Computed values

transition-state theory on ωB97M(2)//PBE0-D3(BJ) gives the gas-phase reaction Ge(NEt2)4 + NH3 → Ge(NH2)(NEt2)3 + HNEt2 (remark: not checked against measurements; the barrier from the reactants' complex may be much higher) a log10(k_obs/s⁻¹) under pseudo-first-order conditions, 100 Pa co-reactant, 200 °C of -15.0, a log10(k_obs/s⁻¹) under pseudo-first-order conditions, 100 Pa co-reactant, 300 °C of -12.0 and a log10(k_obs/s⁻¹) under pseudo-first-order conditions, 100 Pa co-reactant, 400 °C of -9.9.
transition-state theory on r2SCAN-D4//PBE0-D3(BJ) gives the gas-phase reaction Rh(dmap)3 + H2 → RhH(dmap)2 + Hdmap (dmap: 1-dimethylamino-2-propoxo) (remark: not checked against measurements; oxidative addition wasn't searched) a log10(k_obs/s⁻¹) under pseudo-first-order conditions, 100 Pa co-reactant, 200 °C of -2.1, a log10(k_obs/s⁻¹) under pseudo-first-order conditions, 100 Pa co-reactant, 300 °C of -1.0 and a log10(k_obs/s⁻¹) under pseudo-first-order conditions, 100 Pa co-reactant, 400 °C of -0.2.
transition-state theory on ωB97M(2)//PBE0-D3(BJ) predicts that the gas-phase reaction InMe2(OiPr) + NH3 → InMe2(NH2) + iPrOH (remark: not checked against measurements; the saddle lies below the separated products; the reactants first form a complex; the barrier from the reactants' complex may be much higher) has a log10(k_obs/s⁻¹) under pseudo-first-order conditions, 100 Pa co-reactant, 200 °C of 4.8, a log10(k_obs/s⁻¹) under pseudo-first-order conditions, 100 Pa co-reactant, 300 °C of 4.3 and a log10(k_obs/s⁻¹) under pseudo-first-order conditions, 100 Pa co-reactant, 400 °C of 4.0.
transition-state theory on PBE0-D3(BJ) predicts that the gas-phase reaction GeMe4 + H2S → GeMe3(SH) + CH4 (remark: not checked against measurements; the barrier from the reactants' complex may be much higher) has a log10(k_obs/s⁻¹) under pseudo-first-order conditions, 100 Pa co-reactant, 200 °C of -17.7, a log10(k_obs/s⁻¹) under pseudo-first-order conditions, 100 Pa co-reactant, 300 °C of -14.0 and a log10(k_obs/s⁻¹) under pseudo-first-order conditions, 100 Pa co-reactant, 400 °C of -11.4.
transition-state theory on r2SCAN-D4//PBE0-D3(BJ) gives the gas-phase reaction Cr(acac)3 + NH3 → Cr(NH2)(acac)2 + Hacac (acac: acetylacetonato) (remark: not checked against measurements; the saddle lies below the separated products; the barrier from the reactants' complex may be much higher) a log10(k_obs/s⁻¹) under pseudo-first-order conditions, 100 Pa co-reactant, 200 °C of -11.9, a log10(k_obs/s⁻¹) under pseudo-first-order conditions, 100 Pa co-reactant, 300 °C of -9.3 and a log10(k_obs/s⁻¹) under pseudo-first-order conditions, 100 Pa co-reactant, 400 °C of -7.4.
transition-state theory on ωB97M-V//PBE0-D3(BJ) gives the gas-phase reaction SiEt4 + HF → SiEt3F + C2H6 (remark: not checked against measurements; the barrier from the reactants' complex may be much higher) a log10(k_obs/s⁻¹) under pseudo-first-order conditions, 100 Pa co-reactant, 200 °C of -13.2, a log10(k_obs/s⁻¹) under pseudo-first-order conditions, 100 Pa co-reactant, 300 °C of -10.4 and a log10(k_obs/s⁻¹) under pseudo-first-order conditions, 100 Pa co-reactant, 400 °C of -8.4.
transition-state theory on PBE0-D3(BJ) predicts that the gas-phase reaction HfI4 + H2O → HfI3(OH) + HI (remark: not checked against measurements; the barrier from the reactants' complex may be much higher) has a log10(k_obs/s⁻¹) under pseudo-first-order conditions, 100 Pa co-reactant, 200 °C of 1.3, a log10(k_obs/s⁻¹) under pseudo-first-order conditions, 100 Pa co-reactant, 300 °C of 1.7 and a log10(k_obs/s⁻¹) under pseudo-first-order conditions, 100 Pa co-reactant, 400 °C of 2.0.
transition-state theory on ωB97M-V//PBE0-D3(BJ) predicts that the gas-phase reaction Nb(OiPr)5 + NH3 → Nb(NH2)(OiPr)4 + iPrOH (remark: not checked against measurements; the saddle lies below the separated products; the barrier from the reactants' complex may be much higher) has a log10(k_obs/s⁻¹) under pseudo-first-order conditions, 100 Pa co-reactant, 200 °C of -0.9, a log10(k_obs/s⁻¹) under pseudo-first-order conditions, 100 Pa co-reactant, 300 °C of -0.5 and a log10(k_obs/s⁻¹) under pseudo-first-order conditions, 100 Pa co-reactant, 400 °C of -0.2.
transition-state theory on ωB97M-V//PBE0-D3(BJ) gives the gas-phase reaction HfI4 + HF → HfFI3 + HI (remark: not checked against measurements; the barrier from the reactants' complex may be much higher) a log10(k_obs/s⁻¹) under pseudo-first-order conditions, 100 Pa co-reactant, 200 °C of 2.7, a log10(k_obs/s⁻¹) under pseudo-first-order conditions, 100 Pa co-reactant, 300 °C of 2.9 and a log10(k_obs/s⁻¹) under pseudo-first-order conditions, 100 Pa co-reactant, 400 °C of 3.0.
transition-state theory on PBE0-D3(BJ) gives the gas-phase reaction Al(OEt)3 + H2S → Al(OEt)2(SH) + EtOH (remark: not checked against measurements; the saddle lies below the separated products; the reactants first form a complex; the barrier from the reactants' complex may be much higher) a log10(k_obs/s⁻¹) under pseudo-first-order conditions, 100 Pa co-reactant, 200 °C of 5.9, a log10(k_obs/s⁻¹) under pseudo-first-order conditions, 100 Pa co-reactant, 300 °C of 5.3 and a log10(k_obs/s⁻¹) under pseudo-first-order conditions, 100 Pa co-reactant, 400 °C of 4.8.
transition-state theory on ωB97M-V//PBE0-D3(BJ) gives the gas-phase reaction RhCp(CO)2 + H2 → RhH(CO)2 + CpH (remark: not checked against measurements; the saddle lies below the separated products; oxidative addition wasn't searched) a log10(k_obs/s⁻¹) under pseudo-first-order conditions, 100 Pa co-reactant, 200 °C of -12.9, a log10(k_obs/s⁻¹) under pseudo-first-order conditions, 100 Pa co-reactant, 300 °C of -10.0 and a log10(k_obs/s⁻¹) under pseudo-first-order conditions, 100 Pa co-reactant, 400 °C of -7.9.
transition-state theory on ωB97M(2)//PBE0-D3(BJ) predicts that the gas-phase reaction BEt3 + NH3 → BEt2(NH2) + C2H6 (remark: not checked against measurements; the barrier from the reactants' complex may be much higher) has a log10(k_obs/s⁻¹) under pseudo-first-order conditions, 100 Pa co-reactant, 200 °C of -8.4, a log10(k_obs/s⁻¹) under pseudo-first-order conditions, 100 Pa co-reactant, 300 °C of -6.5 and a log10(k_obs/s⁻¹) under pseudo-first-order conditions, 100 Pa co-reactant, 400 °C of -5.1.
transition-state theory on ωB97M-V//PBE0-D3(BJ) predicts that the gas-phase reaction Pt(MeCp)Me3 + HF → Pt(MeCp)Me2F + CH4 (remark: not checked against measurements; the barrier from the reactants' complex may be much higher) has a log10(k_obs/s⁻¹) under pseudo-first-order conditions, 100 Pa co-reactant, 200 °C of -14.2, a log10(k_obs/s⁻¹) under pseudo-first-order conditions, 100 Pa co-reactant, 300 °C of -11.3 and a log10(k_obs/s⁻¹) under pseudo-first-order conditions, 100 Pa co-reactant, 400 °C of -9.1.
transition-state theory on r2SCAN-D4//PBE0-D3(BJ) predicts that the gas-phase reaction MoOCl3 + SiH4 → Mo(O)HCl2 + SiH3Cl (remark: not checked against measurements) has a log10(k_obs/s⁻¹) under pseudo-first-order conditions, 100 Pa co-reactant, 200 °C of -3.7, a log10(k_obs/s⁻¹) under pseudo-first-order conditions, 100 Pa co-reactant, 300 °C of -2.6 and a log10(k_obs/s⁻¹) under pseudo-first-order conditions, 100 Pa co-reactant, 400 °C of -1.9.
transition-state theory on ωB97M-V//PBE0-D3(BJ) predicts that the gas-phase reaction SiHMe(OEt)2 + H2O → SiMe(OH)(OEt)2 + H2 (remark: not checked against measurements; the barrier from the reactants' complex may be much higher) has a log10(k_obs/s⁻¹) under pseudo-first-order conditions, 100 Pa co-reactant, 200 °C of -12.7, a log10(k_obs/s⁻¹) under pseudo-first-order conditions, 100 Pa co-reactant, 300 °C of -10.2 and a log10(k_obs/s⁻¹) under pseudo-first-order conditions, 100 Pa co-reactant, 400 °C of -8.4.
transition-state theory on ωB97M(2)//PBE0-D3(BJ) predicts that the gas-phase reaction In(OtBu)3 + H2S → In(OtBu)2(SH) + tBuOH (remark: not checked against measurements; the reactants first form a complex; the barrier from the reactants' complex may be much higher) has a log10(k_obs/s⁻¹) under pseudo-first-order conditions, 100 Pa co-reactant, 200 °C of 6.5, a log10(k_obs/s⁻¹) under pseudo-first-order conditions, 100 Pa co-reactant, 300 °C of 5.7 and a log10(k_obs/s⁻¹) under pseudo-first-order conditions, 100 Pa co-reactant, 400 °C of 5.2.